First-principles data

## NdLaGeS [I-4m2]
r2SCAN+rVV10 results
mean atomic volume: 27.0 Å3/atom

## AlSr₂LiO₄ [I-4]
hybrid DFT (HSE06) results
mean atomic volume: 13.6 Å3/atom